Relaxed structures from a DFT study of the aqueous cleavage of the Sn-O bond of SnF3-OSn(OH)3 (a cluster model of SnO2) by OH⁻; 3 further explicit waters, hydrolysis

They can include metastable forms and fragments. Learned potentials proposed many of the starting structures.

The reactants' complex (3 F, 10 H, 8 O and 2 Sn atoms, charge -1, singlet), relaxed in B3LYP-D4 in a continuum of water:
23
pbc="F F F"
O -2.04 -0.267 0.543
Sn -1.362 1.412 -0.287
O 0.433 2.063 0.406
O -2.534 2.662 0.807
O -0.115 0.187 -1.591
Sn 1.327 -1.272 -1.136
F 2.787 -2.543 -0.632
F 2.632 -0.199 -2.202
F 0.837 -2.351 -2.746
O -0.04 -2.155 0.093
O -1.998 2.177 -2.023
O 0.901 -1.53 2.558
O 1.918 -0.06 0.563
H -1.418 -1.013 0.373
H 0.405 -1.924 1.797
H -2.549 2.394 1.739
H 0.334 2.64 1.181
H -2.634 2.891 -1.858
H -0.288 -3.042 -0.212
H 0.236 -1.04 3.066
H 1.651 -0.511 1.416
H 1.427 0.83 0.564
H 0.09 0.652 -2.42

The products' complex (3 F, 10 H, 8 O and 2 Sn atoms, charge -1, singlet), relaxed in B3LYP-D4 in a continuum of water:
23
pbc="F F F"
O -0.321 1.937 -0.389
Sn 1.336 1.376 0.995
O 2.185 0.291 -0.428
O -0.193 0.423 1.925
O 2.764 0.952 2.368
Sn -1.37 -1.773 -1.305
F -2.183 -1.912 -3.139
F -3.074 -2.483 -0.507
F -0.691 -3.663 -1.422
O -0.608 -1.855 0.76
O 1.614 3.348 1.18
O -2.005 0.137 -0.968
O 0.387 -1.015 -1.988
H -0.015 2.301 -1.236
H 0.225 -2.347 0.853
H 0.051 0.223 2.844
H 1.502 -0.154 -0.998
H 0.953 3.849 0.675
H -0.466 -0.958 1.224
H -1.005 1.195 -0.616
H -2.791 0.17 -0.401
H 0.888 -1.69 -2.47
H 2.818 1.649 3.041

The reactants' complex (3 F, 10 H, 8 O and 2 Sn atoms, charge -1, singlet), relaxed in B3LYP-D4 in a continuum of water:
23
pbc="F F F"
O -3.018 -0.107 0.209
Sn -1.311 0.979 0.156
O -1.552 1.81 1.989
O -1.911 2.523 -1.015
O -0.318 -0.714 0.958
Sn 1.429 -1.851 0.518
F 1.758 -1.904 2.5
F 3.085 -2.948 0.197
F 0.334 -3.529 0.715
O 0.964 -1.752 -1.486
O -0.776 0.065 -1.766
O 0.737 1.799 0.087
O 2.432 -0.063 0.388
H -3.747 0.393 -0.191
H 0.917 2.302 -0.725
H -2.194 3.267 -0.46
H -0.767 2.319 2.243
H -0.466 0.709 -2.425
H 0.629 -2.6 -1.817
H 1.48 1.082 0.174
H 3.108 -0.08 -0.308
H -0.063 -0.688 -1.715
H -0.75 -1.009 1.775
